second transition state of F⁻ attack on the HfO2 model cluster Hf(OH)3-OHf(OH)3 in aqueous solution (Hf–O cleavage pathway), 3 further explicit waters, etchant at 1 mol/L, a path on which the metal first binds the new group; at this point: Hf-O breaks; ωB97M-V/SMD//B3LYP-D4; Wiberg bond index of the Hf–O bond to the leaving group: 0.07; partial charge on the central Hf from IAO population analysis: 1.76 e; IAO partial charge of the leaving oxygen atom: -0.88 e